{"compound": "Mg4Sn3", "space_group": "Immm", "system": "(100) surface, 4.9 Å film", "method": "r²SCAN", "average DOS within approximately ±0.2 eV of the Fermi level [states/eV per atom]": 0.459}
{"compound": "cubic AgInSn", "space_group": "F4̄3m, No. 216", "system": "(110) surface plane, d_slab = 4.7 Å", "method": "GAM", "average DOS within approximately ±0.2 eV of the Fermi level [states/eV per atom]": 0.458}
{"compound": "monoclinic Br₄F₂Rb₂Ta", "space_group": "C2/m, No. 12", "method": "GGA-PBEsol", "average DOS within approximately ±0.2 eV of the Fermi level [states/eV per atom]": 0.455, "GH [GPa]": 5.34, "Hill-averaged Young's modulus [GPa]": 13.61, "Hill-averaged Poisson ratio": 0.275, "isotropic aggregate VP [km/s]": 1.960, "polycrystalline transverse sound velocity [km/s]": 1.092}
{"compound": "hexagonal Co₂NiPd", "space_group": "P6̄m2, No. 187", "system": "(112̄0) surface plane, d_slab = 5.1 Å", "method": "GGA-PBEsol", "average DOS within approximately ±0.2 eV of the Fermi level [states/eV per atom]": 1.373, "near-EF spin polarization [%]": -78.88, "largest on-site spin moment [μB]": 1.988}
{"compound": "rhombohedral AgCrTe₂", "space_group": "R3̄m, No. 166", "system": "(112̄0) surface plane, d_slab = 5.9 Å", "method": "MGGAC", "average DOS within approximately ±0.2 eV of the Fermi level [states/eV per atom]": 0.189, "near-EF spin polarization [%]": 98.55, "largest on-site spin moment [μB]": 3.621}
{"compound": "tetragonal Al₄Rh₅Zr", "space_group": "P4/mmm, No. 123", "method": "r²SCAN+SOC", "average DOS within approximately ±0.2 eV of the Fermi level [states/eV per atom]": 0.291}
{"compound": "Al₆Co₂Ni₃Pt", "system": "film, in (100) orientation,, ~12 Å thick ({102} of the parent tetragonal lattice)", "method": "HSE", "average DOS within approximately ±0.2 eV of the Fermi level [states/eV per atom]": 0.247, "near-EF spin polarization [%]": -4.11, "largest on-site spin moment [μB]": 1.645}
{"compound": "bcc V", "system": "(001) surface plane, d_slab = 5.9 Å", "method": "DFT-LDA", "average DOS within approximately ±0.2 eV of the Fermi level [states/eV per atom]": 1.799, "near-EF spin polarization [%]": 33.22, "largest on-site spin moment [μB]": 0.519}
{"compound": "tetragonal Au₄GaSb₂Sn", "space_group": "I4/mmm, No. 139", "system": "(100) surface plane, d_slab = 8.4 Å", "method": "DFT-LDA", "average DOS within approximately ±0.2 eV of the Fermi level [states/eV per atom]": 0.462}
{"compound": "CaSn₂", "system": "film, in (101̄0) orientation,, approximately 12 Å thick, with Pb on the outermost Sn sites", "method": "DFT-LDA", "average DOS within approximately ±0.2 eV of the Fermi level [states/eV per atom]": 0.398}
{"compound": "orthorhombic AlIn₂Sb₃", "space_group": "Pmmn, No. 59", "system": "(010) surface plane, d_slab = 11.7 Å", "method": "HISS", "remark": "doubtful", "average DOS within approximately ±0.2 eV of the Fermi level [states/eV per atom]": 0.265}
{"compound": "Ta2NbMo2S10", "space_group": "Cm", "system": "sheet, 1 layer", "method": "rVV10", "average DOS within approximately ±0.2 eV of the Fermi level [states/eV per atom]": 0.477}